Simulation summary

* Ni7Nb6, (10-11) surface slab, thickness: approx. 8 Å: DFT-HSE06 density of states within about 0.2 eV of the Fermi level 0.755 states/eV per atom
* Y2PtIn (P4/mmm): DFT-HSE06 density of states within about 0.2 eV of the Fermi level 0.437 states/eV per atom, mean Fermi velocity 6.479 10⁵ m/s
* FeScC2 (1 0 0) (P4/nmm), film 6.6 angstroms in thickness: DFT-HSE06 density of states within about 0.2 eV of the Fermi level 0.170 states/eV per atom, spin polarisation near the Fermi level 8.58 %, largest spin moment on one atom 3.070 μB
* Al3Ga2Zn2 (C2/m): DFT-HSE06 density of states within about 0.2 eV of the Fermi level 0.316 states/eV per atom
* Al4RhYGe2 (11-20) (R-3m), film 10.2 angstroms in thickness: DFT-r2SCAN (remark: doubtful) density of states within about 0.2 eV of the Fermi level 0.307 states/eV per atom
* Zr8Cu (I4/mmm), (001) surface, 6.3 Å film: DFT-HSE06 density of states within about 0.2 eV of the Fermi level 1.009 states/eV per atom
* Nb3Pd, (010) film, about 9 Å thick ({110} on the underlying cubic axes): DFT-PBEsol density of states within about 0.2 eV of the Fermi level 1.028 states/eV per atom
* VNbC (0 1 0) (C2/m), film 6.0 angstroms in thickness: DFT-PBEsol density of states within about 0.2 eV of the Fermi level 0.848 states/eV per atom
* La2O (P4/mmm), (110) surface, 12.8 Å film: DFT-PBEsol density of states within about 0.2 eV of the Fermi level 0.926 states/eV per atom
* IrMo (1 1 0) (P4/mmm), film 9.7 angstroms in thickness: DFT-PBEsol density of states within about 0.2 eV of the Fermi level 0.976 states/eV per atom
* AgPd4 (10-11) (R-3m), film 9.5 angstroms in thickness: BEEF-vdW density of states within about 0.2 eV of the Fermi level 1.713 states/eV per atom
* Zn3Ni4Ge (1 0 0) (I4/mmm), film 3.8 angstroms in thickness: HISS (remark: doubtful) density of states within about 0.2 eV of the Fermi level 0.342 states/eV per atom
* Ga3PdIr2 (1 1 0) (P4/mmm), film 4.1 angstroms in thickness: DFT-PBEsol density of states within about 0.2 eV of the Fermi level 0.877 states/eV per atom
* Zr6C2O (0 1 0) (Pnnm), film 11.3 angstroms in thickness: DFT-HSE06 density of states within about 0.2 eV of the Fermi level 0.543 states/eV per atom
* CuNi2Mo (P4/mmm): DFT-HSE06 density of states within about 0.2 eV of the Fermi level 0.481 states/eV per atom, mean Fermi velocity 5.180 10⁵ m/s
* TiTa2C2 (C2/c): DFT-r2SCAN density of states within about 0.2 eV of the Fermi level 0.509 states/eV per atom
* CuAu2, (001) surface slab, ~11 Å thick, outermost Au replaced by Ag: DFT-PBEsol (remark: doubtful) density of states within about 0.2 eV of the Fermi level 0.291 states/eV per atom
* AlNiPtMg (F-43m): r2SCAN-L density of states within about 0.2 eV of the Fermi level 0.492 states/eV per atom, mean Fermi velocity 6.553 10⁵ m/s
* PtIr5 (P4/mmm): DFT-PBEsol density of states within about 0.2 eV of the Fermi level 1.002 states/eV per atom, shear modulus (Hill average) 199.9 GPa, Young's modulus (Hill average) 507.5 GPa, elastic constant C11 666.4 GPa, elastic constant C12 185.7 GPa, elastic constant C13 256.3 GPa
* AuNiSr3 (1 1 0) (C2/m), film 12.0 angstroms in thickness: DFT-PBEsol density of states within about 0.2 eV of the Fermi level 0.835 states/eV per atom
* Sc2NiIn (P4/mmm), (110) surface, 6.7 Å film: DFT-HSE06 (remark: doubtful) density of states within about 0.2 eV of the Fermi level 0.521 states/eV per atom
* SnAuBa, (100) surface slab, ~10 Å thick, indexed on the ordered crystal's axes, outermost Sn replaced by Ge: DFT-r2SCAN density of states within about 0.2 eV of the Fermi level 0.337 states/eV per atom
* Pt2CoRh6 (1 0 0) (C2/m), film 5.4 angstroms in thickness: DFT-PBEsol density of states within about 0.2 eV of the Fermi level 1.942 states/eV per atom, spin polarisation near the Fermi level -3.12 %, largest spin moment on one atom 1.897 μB
* GaCoRhHf (1 1 0) (F-43m), film 6.5 angstroms in thickness: DFT-r2SCAN density of states within about 0.2 eV of the Fermi level 0.520 states/eV per atom, spin polarisation near the Fermi level -4.98 %, largest spin moment on one atom 1.252 μB